| formula | space group | system | method | remark | result | experiment |
|---|---|---|---|---|---|---|
| BaAgTeF | R-3m, rhombohedral | - | r²SCAN+rVV10 | - | crystal density 6.12 g/cm³; signed distance to the hull of all other phases (positive above) 124 meV atom⁻¹; cohesive energy per atom 4.28 eV atom⁻¹ | - |
| K$_{2}$DyReO$_{6}$ | Fm-3m, cubic | ion: H, by: interstitial, directions: 3 | a search for hops corrected in HSE06 (with a learned potential, which alone relaxed some or all structures) | here with no correction for the supercell's size | E$_{m}$ (H_i, 3D, HSE06) 0.82 eV | - |
| LiMg3Ga3Te8 | Pc | - | HSE06 | - | calculated smallest valence-to-conduction band separation at the same k-point 2.45 eV; bandgap calculated with spin–orbit coupling (SOC) 2.09 eV | - |
| CsMgAs | P4/nmm, tetragonal | elements: metals | r2SCAN | - | lowest E$_{f}$ (antisite pair) 4.93 eV | - |
| RhIn$_{2}$(100) surface | P4/mmm, tetragonal | - | RPBE | - | E$_{ads}$ of CO (RPBE) -0.95 eV | - |
| YScS$_{3}$ | Cmcm, orthorhombic | - | r2SCAN | - | crystal density 3.69 g/cm³; signed distance to the hull of all other phases (positive above) 10 meV atom⁻¹; cohesive energy per atom 5.69 eV atom⁻¹ | YScS3 (orthorhombic, Pna21): density = 3.63 g/cm³ (single crystal, X-ray density) |
| Tl$_{12}$SiO$_{4}$(TeO$_{3}$)$_{4}$ | I-43m, cubic | - | r2SCAN | - | crystal density 7.87 g/cm³; signed distance to the hull of all other phases (positive above) 133 meV atom⁻¹; cohesive energy per atom 3.56 eV atom⁻¹ | - |
| Ba$_{12}$SrO$_{6}$(O$_{2}$)$_{7}$ | I4/mmm, tetragonal | - | HSE06 | - | calculated smallest valence-to-conduction band separation at the same k-point 3.20 eV; bandgap calculated with spin–orbit coupling (SOC) 2.77 eV | - |
| PdSnTe | P2$_{1}$3, cubic | - | r2SCAN | - | bulk modulus B$_{0}$ 86 GPa | - |
| K6Bi2O | R-3 | (3-2-12) surface | r²SCAN+rVV10 | - | surface energy per unit area 0.33 J m⁻² | - |
| ScW$_{2}$Mo(001) surface | P4/nmm, tetragonal | - | r2SCAN | - | surface energy per unit area 0.94 J m⁻² | - |
| Al$_{12}$Mo$_{12}$O$_{35}$N | Cm, monoclinic | - | r²SCAN+U | - | mean atomic volume 12.0 Å³ per atom | - |
| RuZn3H | Imma | - | r2SCAN | - | modulus of rigidity 46 GPa; Young's modulus E 124 GPa | - |
| full-Heusler Co$_{2}$TiGe | - | - | r2SCAN | - | modulus of rigidity 99 GPa; Young's modulus E 256 GPa | - |
| Ti4C3N | I4/mmm | (100) surface, slab: large | BEEF-vdW, on RPBE's structures | - | BEEF-vdW hydrogen adsorption energy E$_{ads}$ -0.13 eV | - |
| HfTa2C2 | Fddd | - | r2SCAN | - | crystal density 13.92 g/cm³; signed distance to the hull of all other phases (positive above) 112 meV atom⁻¹; cohesive energy per atom 8.25 eV atom⁻¹; electronic DOS g(E$_{F}$) 0.46 per eV per atom | - |
| ZnSiN2 | P41212 | - | r2SCAN | - | bulk modulus B$_{0}$ 209 GPa | - |
| rock-salt SrO | Fm-3m | ion: H, by: interstitial, directions: 3 | a learned potential (on structures that it relaxed and DFT didn't) | - | E$_{m}$ (H_i, 3D, MLIP) 0.91 eV | - |
| Na$_{14}$Cd$_{3}$Sb$_{4}$O$_{20}$ | P-1, triclinic | element: Na | r2SCAN | - | binding energy of the most weakly bound Na atom 1.10 eV; Na extraction potential at the weakest-binding occupied site 1.10 V; V(pristine) − V(with one vacancy) for the most weakly bound Na atom 17.0 Å³; Na deintercalation onset voltage 1.10 V | - |
| CrB-type HfNi(111) surface | - | nonmagnetic calculation | r2SCAN | - | surface energy per unit area 1.97 J m⁻² | - |
| Cs3Lu2Cl9 | R-3c | - | HSE06 | - | calculated smallest valence-to-conduction band separation at the same k-point 6.61 eV | - |
| Li$_{4}$Sn | P2$_{1}$3, cubic | - | r²SCAN+rVV10 | - | mean atomic volume 18.8 Å³ per atom | - |
| V$_{2}$O$_{5}$ | C2/m, monoclinic | - | r²SCAN+D4 | - | modulus of rigidity 38 GPa; Young's modulus E 97 GPa | - |
| Ga2O3 | P-3m1 | - | DD-r²SCANH with spin-orbit coupling | - | DD-r2SCANH minimum direct gap minus fundamental gap 0.39 eV | - |